DFT results

crystal; symmetry; system; functional; remark; energy barrier to diffusion parallel to the (001) plane uncorrected for zero-point vibrations [eV]; energy barrier to diffusion parallel to the (001) plane including zero-point vibrational energy [eV]
WC (tungsten carbide); #187; diffusion of interstitial phosphorus, at rest P takes a site of C and pushes that atom out; r2SCAN; "not checked against measurements; the small cell strains the interstitial, raising its energy; the small cell strains the saddle, raising its energy; the barrier within one plane is at rougher settings; one hop wasn't confirmed by a DFT saddle, so a barrier may be higher"; 2.28; 2.26